Calculated properties

| Crystal | System | Theory | Ge-Ge distance at the transition state (a bond that the reaction forms, shorter of two) [Å] | Ge-Ge distance at the transition state (a bond that the reaction forms, longer of two) [Å] | R(Ge-Ge) in the transition-state geometry, bond broken [Å] | Lower bound on the size of the imaginary frequency along the reaction coordinate at the TS [cm^-1] |
|---|---|---|---|---|---|---|
| clean germanium-terminated silicon (001) surface, 2×1 | reaction Ge2H6(g) → GeH3* + GeH3* (dissociative adsorption; the two halves go to facing atoms of two dimer rows) at whichever two nearby dimer atoms give the lowest path (bare Ge and bare Ge), cell cross-section 2.36 nm² parallel to the surface | r²SCAN+rVV10 | 2.73 | 2.91 | 2.68 | 116 |